{"compound": "Nb6PtAl", "space_group": "Pm-3", "system": "Si substituting for Al, 1 in 4", "method": "PBEsol+DMFT", "maximum dynamically screened moment of a d shell in the paramagnetic state [μ_B]": 0.187, "highest instantaneous on-site magnetic moment of the d electrons [μ_B]": 1.744}
{"compound": "orthorhombic MnCaBaTe3", "space_group": "Cmcm, no. 63", "system": "As incorporated on the Te sublattice (6-fold site), 1 in every 18 substituted", "method": "PBEsol+DMFT", "remark": "not the ground state", "maximum dynamically screened moment of a d shell in the paramagnetic state [μ_B]": 4.771, "highest instantaneous on-site magnetic moment of the d electrons [μ_B]": 4.796}
{"compound": "tetragonal Co4La2Ge3As", "space_group": "P4mm, no. 99", "system": "neutral Ge antisite on the Co site (next to 2 As and 2 Ge), 30-atom supercell", "method": "PBEsol+DMFT", "maximum dynamically screened moment of a d shell in the paramagnetic state [μ_B]": 0.482, "highest instantaneous on-site magnetic moment of the d electrons [μ_B]": 1.467}
{"compound": "Ta2NbGe2", "space_group": "P4/mbm", "system": "(100) surface, 6.8 Å film", "method": "PBEsol+DMFT", "maximum dynamically screened moment of a d shell in the paramagnetic state [μ_B]": 0.137, "highest instantaneous on-site magnetic moment of the d electrons [μ_B]": 1.736, "QP mass enhancement": 1.037}
{"compound": "Zr2TiGa2", "space_group": "P4/mbm", "method": "PBEsol+DMFT", "maximum dynamically screened moment of a d shell in the paramagnetic state [μ_B]": 0.648, "highest instantaneous on-site magnetic moment of the d electrons [μ_B]": 1.705, "QP mass enhancement": 1.341}
{"compound": "hexagonal Al3FeTi2", "space_group": "P63/mmc, no. 194", "system": "Mn incorporated on the Fe sublattice, 25% Mn substitution", "method": "PBEsol+DMFT", "maximum dynamically screened moment of a d shell in the paramagnetic state [μ_B]": 1.006, "highest instantaneous on-site magnetic moment of the d electrons [μ_B]": 2.287}
{"compound": "Mn3AuN", "space_group": "Pm-3m", "method": "PBEsol+DMFT", "remark": "not the ground state", "maximum dynamically screened moment of a d shell in the paramagnetic state [μ_B]": 3.531, "highest instantaneous on-site magnetic moment of the d electrons [μ_B]": 3.699}
{"compound": "cubic PdIrLa2", "space_group": "Fm-3m, no. 225", "system": "Fe incorporated on the Ir sublattice, 1 in every 8 substituted", "method": "PBEsol+DMFT", "maximum dynamically screened moment of a d shell in the paramagnetic state [μ_B]": 2.406, "highest instantaneous on-site magnetic moment of the d electrons [μ_B]": 2.656}
{"compound": "Pb2FeNbO6", "space_group": "Amm2", "method": "PBEsol+DMFT", "remark": "not the ground state", "maximum dynamically screened moment of a d shell in the paramagnetic state [μ_B]": 4.628, "highest instantaneous on-site magnetic moment of the d electrons [μ_B]": 4.663}
{"compound": "tetragonal Al2CoFe", "space_group": "P4/mmm, no. 123", "system": "Ga incorporated on the Co sublattice, 1 in every 8 substituted", "method": "PBEsol+DMFT", "maximum dynamically screened moment of a d shell in the paramagnetic state [μ_B]": 0.355, "highest instantaneous on-site magnetic moment of the d electrons [μ_B]": 1.653}
{"compound": "(111)-oriented cubic MnSb2 surface", "space_group": "Pa-3, no. 205", "system": "film 7.5 angstroms in thickness", "method": "PBEsol+DMFT", "maximum dynamically screened moment of a d shell in the paramagnetic state [μ_B]": 3.382, "highest instantaneous on-site magnetic moment of the d electrons [μ_B]": 3.556}
{"compound": "(110)-oriented cubic AlPdIrZr surface", "space_group": "F-43m, no. 216", "system": "film 4.5 angstroms in thickness", "method": "PBEsol+DMFT", "maximum dynamically screened moment of a d shell in the paramagnetic state [μ_B]": 0.019, "highest instantaneous on-site magnetic moment of the d electrons [μ_B]": 0.743, "QP mass enhancement": 1.005}